[r²SCAN] LiSbO3 in Pnna, orthorhombic: minimum Li–O interatomic distance = 1.94 angstrom, minimum Sb–O interatomic distance = 1.97 angstrom
[r2SCAN+rVV10] KPrS2 in R-3m: minimum Pr–S interatomic distance = 2.88 angstrom, minimum K–S interatomic distance = 3.21 angstrom
[r2SCAN+U] melilite-type Sr2MnGe2O7: minimum Ge–O interatomic distance = 1.72 angstrom, minimum Mn–O interatomic distance = 2.03 angstrom, minimum Sr–O interatomic distance = 2.57 angstrom
[r²SCAN] U2O2Te in I4/mmm, tetragonal: minimum U–O interatomic distance = 2.35 angstrom, minimum U–Te interatomic distance = 3.44 angstrom
[r²SCAN] Cr2TiS4 in C2/m: minimum Cr–S interatomic distance = 2.37 angstrom, minimum Ti–S interatomic distance = 2.47 angstrom
[r2SCAN+rVV10] RhBr3 in C2/m, monoclinic: minimum Rh–Br interatomic distance = 2.48 angstrom
[r²SCAN] Ba3Nb2O2(PO4)4 in P-1, triclinic: minimum P–O interatomic distance = 1.51 angstrom, minimum Nb–O interatomic distance = 1.75 angstrom, minimum Ba–O interatomic distance = 2.73 angstrom
[r2SCAN+rVV10] Ag2HgSnTe2Se2 in C2, monoclinic: minimum Sn–Se interatomic distance = 2.56 angstrom, minimum Ag–Se interatomic distance = 2.60 angstrom, minimum Ag–Te interatomic distance = 2.75 angstrom, minimum Hg–Se interatomic distance = 2.76 angstrom
[r²SCAN] Sr3GeO5 in P4/ncc, tetragonal: minimum Ge–O interatomic distance = 1.76 angstrom, minimum Sr–O interatomic distance = 2.44 angstrom
[r2SCAN+U] Sr2AlWO6 in I4/mmm, tetragonal: minimum W–O interatomic distance = 1.90 angstrom, minimum Al–O interatomic distance = 1.91 angstrom, minimum Sr–O interatomic distance = 2.73 angstrom
[r²SCAN] CuCd2InS4 in I-42m, tetragonal: minimum Cu–S interatomic distance = 2.32 angstrom, minimum In–S interatomic distance = 2.49 angstrom, minimum Cd–S interatomic distance = 2.54 angstrom
[r²SCAN] CdZn2O3 in Cc, monoclinic: minimum Zn–O interatomic distance = 1.96 angstrom, minimum Cd–O interatomic distance = 2.19 angstrom